Computed values

| crystal | symmetry | theory | mass density [g/cm3] | cohesion energy [eV per atom] | electronic density of states at the Fermi level N(EF) [per eV per atom] |
|---|---|---|---|---|---|
| ZrTiMn₃Ni | R3, #146 | DFT-r2SCAN | 6.70 | 4.31 | 0.799 |